Computed values

r²SCAN predicts that Ti3CN2 [I4/mmm] has a formation energy from the elements of -1.70 eV/atom.

HSE predicts that TaWSe2Te2 [P-6m2] (remark: doubtful: it includes the strain energy of another functional's geometry) has a formation energy from the elements of -0.44 eV/atom.

PET-OMAD-S (machine-learned potential) gives ScTi5 [P-62m] a formation energy from the elements of 0.04 eV/atom.

RPA@r²SCAN predicts that CuAuAgIn [I-4m2] has a formation energy from the elements of -0.10 eV/atom.